compound & space group & case & method & remark & surface formation energy [J/m2] \\
\hline
(001)-oriented Rh5NiIn6 surface & P2/m & 6.8 Å slab & optB88-vdW & doubtful: it includes the strain energy of another functional's geometry & 1.1 \\
(11-20)-oriented YAlCO surface & R-3m & 6.9 Å slab & PBEsol & - & 1.8 \\
(101)-oriented Ti3Fe2Al surface & P4/mmm & 8.3 Å slab & EAM (force field) & - & 1.6 \\
(110)-oriented BaZn surface & Pm-3m & 11.3 Å slab & PET-OMat-S (machine-learned potential) & - & 0.3 \\